- rhombohedral MgCd$_{3}$Te$_{8}$ in R$\bar{3}$, temperature: 900, bands: hse06, carriers: electrons, doping: 19: AMSET without the carriers' screening of phonons (r²SCAN's bands fitted to HSE06's, with spin-orbit coupling) Seebeck coefficient calculated with AMSET at 900 K and an electron concentration of 10¹⁹ cm⁻³ -449 uV/K, peak n-type thermoelectric power factor S²σ at 900 K from AMSET 12.1 μW/(cm K²), maximum n-type power factor along the best axis at 900 K (AMSET) 14.6 μW/(cm K²), AMSET peak σS² along the most favourable axis divided by σS² along the least favourable axis at equal n-type doping and 900 K 1.3, maximum n-type thermoelectric figure of merit at 900 K for an assumed κ$_{L}$ 0.83